First-principles data

Formula; Space group; Case; Method; Remark; Result
beta-Sr2SiO4; -; -; r2SCAN+rVV10; -; volume 14 Å³/atom
Mg4Mn5Te3O18; P-1; -; r2SCAN+U; -; bulk modulus 133 GPa
CoHf2Ge2; C2/m; (10-1)-oriented surface, non-spin-polarized; DFT-r2SCAN; -; work function 4.1 eV
ErCuW2O8; P2/c; -; DFT-r2SCAN; 4f moments left out; magnetic moment 0.0 μB/atom